A Ga atom (bonded to 4 O; 3.05 Å from the defect) at interstitial H (charge -1; as H on metal; nearest metals In at 1.7 Å, Ga at 1.9 Å, Zn at 2.9 Å, Ga at 3.0 Å and Ga at 3.2 Å) in amorphous oxide with a metal composition of In:Ga:Zn = 3:1:2 was studied in DFT (r2SCAN) (remark: not checked against measurements; a learned potential made the glass; usually not the lowest form at this charge; without the cell's charged background, about 0.2 eV higher per unit of positive charge; with the core hole its sign may differ), where its Ga 1s binding energy shift in the initial-state approximation, relative to the Ga mean in the pristine film equals -0.02 eV and its initial-state Ga 1s core-level binding energy shift relative to the same atom in the defect-free structure equals -0.33 eV.
Within DFT (r2SCAN), a Ga atom (bonded to 4 O; 3.60 Å from the defect) at an O vacancy (charge 0; the missing O was bonded to 3 Ga; nearest metals Ga at 1.4 Å, Ga at 1.5 Å, Ga at 2.3 Å, Ga at 2.7 Å and Ga at 3.4 Å) in amorphous ternary oxide containing indium and gallium in a mole ratio of 1 to 5 (remark: not checked against measurements; a learned potential made the glass; includes a lasting rearrangement of the glass; with the core hole its sign may differ) is found to have a Ga 1s binding energy shift in the initial-state approximation, relative to the Ga mean in the pristine film of 0.10 eV and an initial-state Ga 1s core-level binding energy shift relative to the same atom in the defect-free structure of 0.31 eV.